Computed values

With HSE06 hybrid DFT, we obtain for In2SiS4 (C2/m, #12) a theoretical electronic band gap of 0.45 eV. With RPBE, we obtain for TlPd5As (P4/mmm, #123) (remark: −0.25 eV on another face) a RPBE adsorption energy of H of -0.46 eV. Calculations on Cs2PtC2H (Imm2, #44) with r2SCAN meta-GGA yield a V/N of 24.6 Å³/atom. With r2SCAN meta-GGA, we obtain for a neutral O-site vacancy in BiLuO3 (R3c, #161) a vacancy-induced change in total magnetic moment of 0.00 μ_B.